Simulation summary

| Formula | Space group | Functional | CIELAB lightness L* | a* coordinate in CIELAB color space | CIE 1976 b* coordinate | CIELAB chroma C* |
|---|---|---|---|---|---|---|
| SmPt2Si2 | P4/nmm | r2SCAN meta-GGA | 71 | 0.00 | 7 | 7 |
| Ho2Al3Si2 | C2/m | r2SCAN meta-GGA | 80 | 0.00 | -1 | 1 |
| Hf2ZrB6 | P6/mmm | r2SCAN meta-GGA | 77 | 1 | 1 | 1 |
| CeZn2 | Imma | r2SCAN meta-GGA | 81 | 0.00 | 6 | 6 |
| Mg2AgGa9 | P4/mmm | r2SCAN meta-GGA | 94 | 2 | 1 | 2 |
| Ti2PdPt5 | Pbam | r2SCAN meta-GGA | 83 | 1 | -3 | 3 |
| Sr2Au6Al | Fm-3m | r2SCAN meta-GGA | 86 | 0.00 | -4 | 4 |
| Cu2AsSe2S | Cmc21 | r2SCAN meta-GGA | 60 | -6 | -5 | 8 |
| SrPdAl3 | Pnma | r2SCAN meta-GGA | 78 | 0.00 | 0.00 | 0.00 |
| Mg5Zn | Amm2 | r2SCAN meta-GGA | 96 | 0.00 | 0.00 | 0.00 |
| EuNi2Cu3 | P6/mmm | r2SCAN meta-GGA | 79 | 6 | -1 | 6 |
| La5Al2Sn5 | C2/m | r2SCAN meta-GGA | 75 | 1 | 1 | 2 |
| PdAg5 | Immm | r2SCAN meta-GGA | 84 | 1 | 6 | 7 |
| SrPdCuAs2 | P4/nmm | r2SCAN meta-GGA | 61 | 23 | 4 | 23 |
| NaCl-type praseodymium arsenide | - | r2SCAN+rVV10 | 65 | 1 | -1 | 2 |
| Ba3Rh2In3 | Cmcm | r2SCAN meta-GGA | 79 | 0.00 | 2 | 2 |
| LaHgGe | C2/m | r2SCAN meta-GGA | 72 | 2 | -2 | 3 |
| La2CuGe3 | Fmmm | r2SCAN meta-GGA | 73 | 4 | 2 | 4 |
| Ca2Pt3Zn | R-3m | r2SCAN meta-GGA | 77 | 3 | 1 | 3 |
| CaPdZn3 | Cmcm | r2SCAN meta-GGA | 90 | -1 | 7 | 7 |
| HfZrMnFe | F-43m | r2SCAN meta-GGA | 70 | 0.00 | -4 | 4 |
| Y2MgPd | P4/mmm | r2SCAN meta-GGA | 77 | -3 | 5 | 6 |
| AgSbTe | C2/m | r2SCAN+rVV10 | 77 | 0.00 | -2 | 2 |
| MnCo2NiGa4 | R-3m | r2SCAN meta-GGA | 73 | -1 | 2 | 2 |